crystal, system, functional, remark, shortest bond from adsorbate O to surface Cu [Å]
Fe(acac)3 adsorbed on bare Cu(111), "coverage 0.67 per nm², intact", vdW-DF2, "partly dissociated, with a bond stretched by over 18%", 2.08